DFT-PBE predicts that Li8Se3O (space group Pm-3m, no. 221) (remark: doubtful) has a directionally averaged hole effective mass (harmonic mean) of 0.890 m0.

rev-vdW-DF2 predicts that SnGeSSe (space group Pmc21) (+2% biaxial strain in the (001) plane) has a directionally averaged hole effective mass (harmonic mean) of 0.374 m0, an elastic strain energy of 4.430 meV per atom and a mean in-plane stress (negative in compression) of 1.476 GPa.